Calculated properties

TiZr2N3 (001) surface [I4/mmm], t_film = 6.8 Å
functional: DFT (PBEsol)
D(E) averaged from about 0.2 eV below to about 0.2 eV above EF: 0.412 states/eV per atom

fcc cobalt (111) surface, t_film = 10.2 Å
functional: PET-OMat-S (machine-learned potential)
surface energy γ: 2.07 J m⁻²
lab value: Co (Fm-3m): mean surface energy = 1.95 J/m² (solid-vapour, near melting point)